Simulation summary

1. Si(001)-(2×1) with all other surface sites capped by H, reaction PH2* + H* → PH* + H2(g) (elimination from an adsorbed fragment; the group's H leaves with the other site's H, and its P atom bonds to that site) at neighbouring atoms of two dimers in one row (Si-PH2 and Si-H), surface cell area 2.36 nm²: RPBE//r2SCAN+rVV10 (remark: not checked against measurements) reaction energy ΔEr to the isolated products 1.34 eV, reaction energy to the adsorbed products, before desorption 1.37 eV, desorption energy of the gas-phase product -0.03 eV
2. model native oxide of Cu: Cu2O(100), bridging OH coverage 5.6 per nm², reaction O-H* + MoOCl4 → O-MoOCl3* + HCl, A = 1.43 nm², P = 10 Pa: transition-state theory on optB88-vdW//r2SCAN+rVV10 (remark: r2SCAN+rVV10 missed its lab check on sticking probabilities; a spin crossing wasn't calculated; an electron probably moves on adsorption; with estimated vibrations) Ea(from adsorbed state, 250 °C) in the Arrhenius rate law 0.60 eV, log10 k_fwd (k_fwd in s⁻¹, adsorbed reactant) at 250 °C 6.8
3. InCl3 adsorbed on amorphous SiO2 with 4.1 OH per nm², coverage 0.69 per nm², intact: r2SCAN+rVV10 (remark: this method missed its lab check; one small patch, and a learned potential made the glass; counts from the monomer, though the vapour can be largely dimers; the surface is metastable, as it has a lower form) adsorption energy E_ads (negative = exothermic) -1.42 eV
4. product complex of the gas-phase reaction Al(CH3CH(CH3)O)(CH3)2 + SiH(NH2)3 → AlH(CH3CH(CH3)O)(CH3) + Si(CH3)(NH2)3, singlet; second reactant: a molecular model of a hydride on nitride; surface modeled: silicon nitride: ωB97M-V//ωB97X-D3(BJ) (remark: not checked against measurements) 298 K enthalpy referenced to the isolated reactants -124.4 kJ/mol
5. bare ruthenium(0001), reaction [C2H2N3]H* + Ru(EtCp)2 → [C2H2N3]Ru(EtCp)* + EtCpH (Ru(EtCp)2 = bis(ethylcyclopentadienyl)ruthenium) at a full inhibitor layer of 1,2,4-triazole (bound by triazole → C2H3N3*; 3.8 per nm²), less one molecule per cell,, 1.57 nm² surface unit cell: r2SCAN+rVV10 (remark: not checked against measurements; the separated products may be too high) ΔE, separated reactants → separated products 0.38 eV
6. H + S system (two neutral atoms in free space), putative electronic ground state: scalar-relativistic r2SCAN HOMO level at 0.25 Å separation -7.95 eV, HOMO level at 0.3 Å separation -7.81 eV, HOMO level at 0.35 Å separation -7.60 eV, HOMO level at 0.4 Å separation -7.36 eV, HOMO level at 0.45 Å separation -7.16 eV, HOMO level at 0.5 Å separation -7.01 eV
7. clean m-HfO2(-111), Si atom (in C3H9Si; bonded to 3 C, and to O of the surface) of the adsorbed product of the step SiMe3(NMe2) → SiMe3* + NMe2*, 0.76 nm⁻² coverage: r2SCAN ΔSCF on r2SCAN+rVV10 geometries (remark: its lab check passed, but had no case like this; the product may have lower forms) silicon 2p3/2 ionisation energy referred to the adsorbate-free surface's vacuum level after calibration against a single measured line 106.07 eV
8. a-InGaZnO4 at a low density of 4.75 g/cm³, O atom (of a hydroxyl; neighbours In at 2.08 Å (which has 4 O), In at 2.18 Å (6 O); H at 0.977 Å; 0.98 Å from the defect) at interstitial H (charge -1; as a hydroxyl; nearest metals In at 2.6 Å, Zn at 2.7 Å, In at 2.7 Å, Ga at 3.0 Å and Ga at 3.1 Å): HSE06 ΔSCF on r2SCAN geometries (remark: a learned potential made the glass; metals trap two of the electrons, and in HSE06 such forms are almost never as stable as charge +1; without the cell's charged background, about 0.2 eV higher per unit of positive charge) ΔEB(O 1s) with respect to the pristine-film O average 1.07 eV
9. bare Cu(111) surface relative to amorphous TiO2 with 4.1 OH nm⁻², initial uptake of HfCl4 after the inhibitor acetylacetone (enol) (100 Pa; a layer with a one-molecule gap in each cell wherever it stays), precursor pressure of 10 Pa: transition-state theory on optB88-vdW//r2SCAN+rVV10 (no better than guessing on published processes) (remark: r2SCAN+rVV10 missed its lab check on sticking probabilities; first steps on ideal surfaces, not a film's selectivity; one patch of a glass that a learned potential made; the limits are for a further step that takes 1 s or no time; this approach missed its lab check on selectivity; uptake on Cu(111) may be too high) lower limit of log_10[R_uptake(Cu(111))/R_uptake(TiO2)] at 150 °C -8.1, upper limit of the common logarithm of the uptake rate on Cu(111) divided by that on TiO2, 150 °C 0.0
10. indium gallium oxide (amorphous, 2 In per 1 Ga), Ga atom (bonded to 5 O; 2.84 Å from the defect) at interstitial H (charge -1; as a hydroxyl; nearest metals In at 2.4 Å, In at 2.5 Å, In at 2.6 Å, Ga at 2.8 Å and In at 3.1 Å): r2SCAN (remark: such values missed their lab check; a learned potential made the glass; the structure isn't a minimum in HSE06; it may ionize in a larger cell; metals trap two of the electrons, and in HSE06 such forms are almost never as stable as charge +1) ⁷¹Ga NMR quadrupolar coupling parameter C_Q 8.0 MHz, quadrupole asymmetry parameter η 0.72
11. bare (110) surface of rutile TiO2, Cl atom (in Cl3Hf; bonded to Hf) of the adsorbed product of the step HfCl4 → HfCl3* + Cl*, 0.87 nm⁻² coverage: HSE06 ΔSCF on r2SCAN+rVV10 geometries (remark: not checked against measurements; the product may have lower forms) ΔEB(Cl 2p3/2) relative to Hf-bonded Cl in HfCl4 gas -1.77 eV
12. amorphous In-Zn oxide (In:Zn = 1:5), Zn atom (bonded to 4 O; 3.45 Å from the defect) at interstitial H (charge +1; as a hydroxyl; nearest metals Zn at 2.5 Å, Zn at 2.5 Å, Zn at 2.6 Å, Zn at 2.7 Å and Zn at 2.8 Å): HSE06 on r2SCAN geometries (remark: such values missed their lab check; a learned potential made the glass; includes a lasting rearrangement of the glass) ⁶⁷Zn quadrupolar coupling constant C_Q -13.8 MHz